First-principles data

the aqueous cleavage of the Si-N bond of Si(OH)3-N(SiH3)2 (a cluster model of silicon nitride) by water, 3 further explicit waters, in pure water, associative path by LC-ωPBE-D3(BJ)/SMD//B3LYP-D4 (remark: this method missed its lab check; the change with temperature is unreliable; ωB97M-V's Si-N barriers are far below those from measured etch rates) -> base-10 logarithm of the per-bond Eyring rate (s⁻¹) in neat water at 80 °C -3.3, base-10 logarithm of the per-bond Eyring rate (s⁻¹) in neat water at 160 °C -2.3
aluminum nitride (AlN) (P63mc, #186), ordered B-for-Al substitution (1 per 4 Al sites), wurtzite structure, neutral Al3BN4 cell of symmetry P3m1, B fills whole (0001) planes, in tension along [0001], other stresses relaxed by DFT-r2SCAN -> lateral strain ε_lat parallel to [2-1-10] at 1% axial extension -0.2 %, lateral strain ε_lat parallel to [2-1-10] at 2.5% axial extension -0.4 %, lateral strain ε_lat parallel to [2-1-10] at 5% axial extension -0.8 %, lateral strain ε_lat parallel to [2-1-10] at 7.5% axial extension -1.0 %, lateral strain ε_lat parallel to [2-1-10] at 10% axial extension -1.2 %, lateral strain ε_lat parallel to [2-1-10] at 12.5% axial extension -1.3 %
amorphous mixed oxide of indium, gallium and zinc in the atomic proportions 1:1:4, Zn atom (bonded to 3 O; to 4 O without the defect; 1.77 Å from the defect) at an O vacancy (charge 0; the missing O was bonded to 1 In, 1 Ga and 1 Zn; nearest metals In at 1.1 Å, Zn at 1.8 Å, Ga at 2.9 Å, Zn at 3.1 Å and Zn at 3.3 Å) by DFT-r2SCAN (remark: such values missed their lab check; a learned potential made the glass) -> nuclear quadrupole coupling constant C_Q of ⁶⁷Zn 21.5 MHz, EFG tensor asymmetry 0.51
bare (110)-oriented tungsten surface, ordered monolayer of the sulfonic acid C8H18O3S (R-SO3H → RSO3* + ½ H2, R = octyl), 4.72 molecules per nm², 1 per cell by rev-vdW-DF2 (remark: this kind of calculation missed its lab check; such changes were mostly too negative) -> ΔΦ -3.48 eV
HfO2, polar orthorhombic Pca21 structure, O sublattice 4.69% vacant with no charge compensation, stress-free, Hf32O61 cell, single domain, axis 1 the long one and 3 along the polarization as counted from fluorite by DFT-r2SCAN (remark: not checked against measurements) -> piezoelectric coefficient d33 -3.1 pm/V, piezoelectric coefficient d31 -2.5 pm/V, piezoelectric coefficient d32 -1.6 pm/V, piezoelectric coefficient d15 -2.2 pm/V, piezoelectric coefficient d24 6.9 pm/V, substrate-clamped piezoelectric response d33,f along c -4.42 pm/V
EtI adsorbed on Si(100)-(2×1), with one Cl on each dimer atom, coverage 0.85 per nm², intact by HSE06-D3//r2SCAN+rVV10 (remark: not checked against measurements) -> ΔE_ads (negative means binding) -0.33 eV
wurtzite Al0.67Sc0.33N(0001) capacitor with short-circuited Al(111) electrodes, 8 cation planes thick, ordered alloy with zigzag chains of the rarer cation, fcc Al strained to fit the film, abrupt single-domain model, with 1/3 F added for each outermost cation at its top interface, polarized away from the top interface by r2SCAN+rVV10 (remark: not checked against measurements; an electrode reconstructed; an electrode reconstructed in the reference capacitor; includes any change in the interface's reconstruction) -> energy change from the stoichiometric interface (relative to F2 at 0 K, uncorrected) -4.15 eV per F added
gaseous W(CO)4(NCMe), name: (acetonitrile)tetracarbonyltungsten by ωB97M-V//ωB97X-D3(BJ) -> cation energy change on optimisation from the neutral molecule's geometry -0.22 eV, energy of the relaxed anion relative to the anion at the neutral geometry -0.11 eV
Cu (111), bare, RuO4 adsorbed on a full inhibitor layer of butylamine (bound by BuNH2 → C4H10N* + ½ H2; 6.1 per nm²), less one molecule per cell,, 1.48 nm² cell, gas at 10 Pa by transition-state theory on r2SCAN+rVV10 (remark: not checked against measurements; with estimated vibrations) -> log10(θ) at adsorption-desorption equilibrium for the intact molecule, 250 °C, reactions ignored 0.0
the gas-phase reaction BF(OH)2 → B(OH)2 + F by CCSD(T)//PBE0-D3(BJ) (remark: not checked against measurements) -> bond-breaking enthalpy at 298 K 701.6 kJ/mol
ZrO2(-111) (monoclinic, hydroxylated, bridging OH at 4.5 nm⁻²), surface O atom (bonded to 2 H and Zr; donating an H bond to F; 0.9 Å above the adsorbate-free surface's top heavy atom) beside reacted HF (split into F (on Zr) and H (on O)), coverage 0.75 per nm² by r2SCAN on r2SCAN+rVV10 geometries (remark: other products may be lower) -> O Bader charge (ground state) -1.34 e, Bader charge on core-ionised O, counting the hole's positive charge -0.86 e
gas-phase ligand-exchange reaction WOCl4 + SiH2I2 → WOCl3I + SiH2ClI by PW6B95-D3(BJ)//ωB97X-D3(BJ) (remark: not checked against measurements) -> enthalpy of activation at 298 K (singlet pathway, from separated reactants) 62.8 kJ/mol
gaseous SiH2(iPr), name: dihydrido(isopropyl)silicon by ωB97M-V//ωB97X-D3(BJ) (remark: not checked against measurements) -> vertical IP 7.85 eV, adiabatic ionization energy (AIE) 6.81 eV, EA_vert 0.77 eV, vertical detachment energy (VDE) of the anion 1.78 eV
methylated a-SiO2 slab modeling SiOCH, bearing 2.8 Si-CH3 groups and 1.4 OH groups per nm², reaction OH* + pyrrole → NC4H4* + H2O, 1.45 nm² cell by optB88-vdW//r2SCAN+rVV10 (remark: r2SCAN+rVV10 missed its lab check on barriers; one patch of a glass that a learned potential made; the slab may have a lower form) -> E_TS − E_IS, with the adsorbed state as initial state (IS) 2.05 eV, apparent activation energy relative to the separated reactants 1.24 eV
Σ31 (7-32)[11-2] symmetric tilt grain boundary in CsCl-type RhAl by DFT-r2SCAN -> distance from the center of the largest interstitial hole to the nearest nucleus 2.17 Å
gaseous GaCl3(PH3), name: trichloro(phosphine)gallium by ωB97X-D3(BJ) -> Ga Hirshfeld charge 0.36 e, partial charge per Cl atom (Hirshfeld) -0.24 e, net Hirshfeld charge of the phosphine fragment 0.35 e
hydroxylated (-111) face of monoclinic-phase HfO2 bearing 2.3 terminal and 2.3 bridging OH groups per square nanometer, Si atom (bonded to 3 C and Cl) of intact adsorbed SiMe3Cl, coverage 0.76 per nm² by r2SCAN+rVV10 (remark: at best metastable, as a reacted form is lower) -> minimum bond distance r_min(Si–C) 1.85 Å, maximum bond distance r_max(Si–C) 1.86 Å, Si-Cl bond distance 2.14 Å, perpendicular height above the outermost heavy atom of the adsorbate-free substrate 2.3 Å
amorphous InGaZnO4 (cooled at 3 K/ps), O atom (bonded to 2 In, 1 Ga and 1 Zn; 3.71 Å from the defect) at interstitial H (charge -1; as H on metal; nearest metals In at 1.9 Å, Zn at 1.9 Å, Zn at 2.5 Å, In at 3.2 Å and In at 3.3 Å) by DFT-r2SCAN (remark: such values missed their lab check; a learned potential made the glass; usually not the lowest form at this charge; includes a lasting rearrangement of the glass) -> C_Q(¹⁷O) 1.58 MHz, EFG tensor asymmetry 0.89
gaseous AlFI2⁻, doublet, anion of: fluorodiiodoaluminium by ωB97X-D3(BJ) -> zero-point energy E_ZP 0.106 eV
hexagonal LaAuCd (P-62m, #189), r2SCAN structure by LAK + Boltzmann transport with a constant mean free path (remark: the same calculation in r2SCAN missed its lab check) -> apparent Hall density at T = 295 K based on the magnitude of the average R_H 8.58 ×10²² cm⁻³, ratio of Hall mobility to mean free path (in nm) at 295 K 0.466 cm²/(V s)
bare (0001)-oriented ruthenium surface, ordered monolayer of the thiol C12H10S (R-SH → RS* + ½ H2, R = biphenyl-4-yl), 3.17 molecules per nm², 1 per cell by BEEF-vdW on rev-vdW-DF2 geometries (remark: this kind of calculation missed its lab check; such changes were mostly too negative) -> ΔΦ -1.29 eV
amorphous oxide of Ga and Zn in the atomic ratio 5:1, O atom (neighbours Ga at 1.83 Å (which has 4 O), Ga at 1.90 Å (3 O), Zn at 1.99 Å (4 O); 3.01 Å from the defect) at an O vacancy (charge 0; the missing O was bonded to 2 Ga and 1 Zn; nearest metals Ga at 1.6 Å, Ga at 1.8 Å, Zn at 2.5 Å, Ga at 3.0 Å and Ga at 3.3 Å) by HSE06 on r2SCAN geometries (remark: such values missed their lab check; a learned potential made the glass) -> C_Q(¹⁷O) 5.12 MHz, EFG tensor asymmetry 0.76
borophosphosilicate glass (Si28B6P4O75, B:P:Si = 3:2:14), one H2O molecule, at one cell's lowest site, centred 1.93 Å from the nearest atom of the undisturbed glass, closest contact H to O 1.36 Å by rev-vdW-DF2 on r2SCAN+rVV10 geometries (remark: not checked against measurements; the glass is a bond-switching model) -> gas insertion energy E_ins (w.r.t. the free gas, negative for binding) -0.55 eV
electron-impact ion-pair formation from gas-phase MoHCl giving MoH⁺ and Cl⁻ by r2SCAN-D4//ωB97X-D3(BJ) (remark: not checked against measurements) -> reaction threshold energy from thermochemistry at 0 K 8.25 eV